DFT results

crystal; space group; system; method; remark; result
gaseous GeMe2Br2⁺; -; doublet, cation of: dibromodimethylgermane; ωB97X-D3(BJ); -; "Hirshfeld charge on the Ge atom 0.49 e; Hirshfeld charge on each methyl ligand 0.08 e; Hirshfeld charge on each Br atom 0.17 e; Hirshfeld spin population on the Ge atom 0.01; Hirshfeld spin population on each methyl ligand 0; Hirshfeld spin population on each Br atom 0.50"
rutile O₂Sn; P4₂/mnm, tetragonal; Rh at the Sn position; r²SCAN with HSE06 band edges; a further charge may be stable; "highest stable charge 1 e; lowest stable charge -1 e"
amorphous In-Zn mixed oxide with a molar In-to-Zn ratio of 1:1; -; "O atom (bonded to 3 In and 1 Zn; 2.63 Å from the defect) at an O vacancy holding one H (charge +1; as H on metal; the missing O was bonded to 4 In; nearest metals In at 2.1 Å, In at 2.2 Å, In at 2.2 Å, In at 2.4 Å and Zn at 3.5 Å)"; r2SCAN; "such values missed their lab check; a learned potential made the glass; the sign means little, as η is near 1"; "quadrupole coupling C_Q of ¹⁷O 2.66 MHz; field-gradient asymmetry η 0.96"
monoclinic (P21/c) Hf0.5Zr0.5O2; -; clamped to the polar phase's (001) plane at -3% biaxial strain, in its own lowest orientation, one quasi-random Hf16Zr16O64 cell; r2SCAN; not checked against measurements; "shortest edge of the pseudocubic cell 4.899 Å; middle edge of the pseudocubic cell 5.109 Å; longest edge of the pseudocubic cell 5.427 Å"
TiN; Fm-3m; Zn migration by the vacancy mechanism, on N's site, paired with a vacancy of N; PBEsol on r²SCAN geometries; "not checked against measurements; activation energies built on it missed their lab check"; "migration barrier (in all three dimensions) 2.70 eV; top of the highest hop in which the guest moves (above the lowest guest-vacancy pair) 2.12 eV"
Ge-substituted θ-CuAl₂(001) (Al-terminated, one Al → Ge, site depth 4.7 Å); -; -; rev-vdW-DF2; "not fully relaxed; run without spin, though it may be magnetic"; "height of Ge above the clean surface's top atoms -4.71 Å; displacement of Ge from the lattice site 0.07 Å; distance from Ge to the nearest Cu 2.59 Å; distance from Ge to the nearest Al 2.63 Å; Bader charge of Ge -0.56 e; largest displacement of a host atom 0.07 Å"
tetragonal NbP; I4₁md, tetragonal; -; optB88-vdW//rev-vdW-DF2; not checked against measurements; harmonic enthalpy of formation at 298 K (from solid Nb and black phosphorus) -1.002 eV/atom
amorphous Ga-Zn mixed oxide with a molar Ga-to-Zn ratio of 1:1; -; "O atom (bonded to 1 Ga and 3 Zn; 3.97 Å from the defect) at an O vacancy holding two H (charge 0; as two H on metals; the missing O was bonded to 2 Ga and 2 Zn; nearest metals Ga at 1.9 Å, Zn at 2.3 Å, Zn at 2.7 Å, Zn at 3.0 Å and Ga at 3.0 Å)"; r2SCAN; "such values missed their lab check; a learned potential made the glass; the sign means little, as η is near 1"; "quadrupole coupling C_Q of ¹⁷O -2.73 MHz; field-gradient asymmetry η 0.93"